First-principles data

Formula  Space group  Method  abs(m_spin) on Ti (SOC) [μ_B]  net spin moment μS from a spin-orbit calculation [μB per formula unit]
monoclinic LaTe3Ti  C2/m, monoclinic  r2SCAN+rVV10  0.87  1.01